First-principles data

Task: estimate the r2SCAN with HSE06 band edges result for interstitial Ag in zinc-blende GeSi (F-43m) (in the growth that favours it most, with chemical potentials relative to the elements of 0 eV for Ag) (remark: a lower state may be missing; not checked against measurements).
Answer: formation energy (charge +1, Fermi level at VBM) 1.95 eV and energy of defect formation with the Fermi level at the gap centre 2.49 eV

Q: What does r2SCAN+rVV10 with HSE06 band edges + a hydrogenic model with r2SCAN's band mass give for zirconium replacing indium in In3AlAs4 (P-43m) (an ordered alloy, in the growth that favours it most, with chemical potentials relative to the elements of -2 eV for Zr and 0 eV for In) (remark: not checked against measurements)?
A: The formation energy (charge 0, Fermi level at VBM) is 2.12 eV.

Task: estimate the r2SCAN+rVV10 with HSE06 band edges result for interstitial Ni in 3R-MoS2 (R3m) (in the growth that favours it most, with chemical potentials relative to the elements of 0 eV for Ni) (remark: a lower state may be missing; the defect may not keep this charge in a larger cell; not checked against measurements).
Answer: formation energy (charge +2, Fermi level at VBM) 0.59 eV

Q: What does DFT-HSE06 give for tungsten replacing gallium in GaAl7N8 (Cm) (an ordered alloy, with the pure elements as reservoirs) (remark: a hybrid suits this metal reservoir poorly; not checked against measurements)?
A: The formation energy (charge -1, Fermi level at VBM) is 9.36 eV and the formation energy (charge -2, Fermi level at VBM) is 14.32 eV.

Q: What does r2SCAN with HSE06 band edges + a hydrogenic model with r2SCAN's band mass give for interstitial Cu in α-Ga2O3 (R-3c) (in the growth that favours it most, with chemical potentials relative to the elements of 0 eV for Cu) (remark: a lower state may be missing; not checked against measurements)?
A: The formation energy (charge 0, Fermi level at VBM) is 5.09 eV.

Task: estimate the r2SCAN with HSE06 band edges result for silicon replacing nitrogen in InAl7N8 (Cm) (an ordered alloy, on the 2a site with 4 Al neighbours at a mean 1.94 Å, with chemical potentials relative to the elements of -2.71 eV for Si and -0.2 eV for N) (remark: not converged with the cell's size; an unsure finite-size correction; not checked against measurements).
Answer: formation energy (charge +4, Fermi level at VBM) 4.49 eV

Task: estimate the r2SCAN+rVV10 with HSE06 band edges result for a titanium interstitial in hexagonal boron nitride (in the growth that favours it most, with chemical potentials relative to the elements of -1.98 eV for Ti) (remark: a lower state may be missing; not checked against measurements).
Answer: formation energy (charge +1, Fermi level at VBM) 1.64 eV, formation energy (charge 0, Fermi level at VBM) 5.52 eV, formation energy (charge -1, Fermi level at VBM) 10.25 eV, formation energy (charge -2, Fermi level at VBM) 16.58 eV and energy of defect formation with the Fermi level at the gap centre 4.40 eV

Q: What does r2SCAN with HSE06 band edges give for Co on B's site in zinc-blende BP (F-43m) (in the growth that favours it most, with chemical potentials relative to the elements of -0.38 eV for Co and -0.31 eV for B) (remark: not checked against measurements)?
A: The formation energy (charge +2, Fermi level at VBM) is 2.15 eV, the formation energy (charge +1, Fermi level at VBM) is 2.13 eV, the formation energy (charge 0, Fermi level at VBM) is 2.87 eV, the formation energy (charge -1, Fermi level at VBM) is 4.25 eV, the formation energy (charge -2, Fermi level at VBM) is 6.70 eV and the energy of defect formation with the Fermi level at the gap centre is 2.87 eV.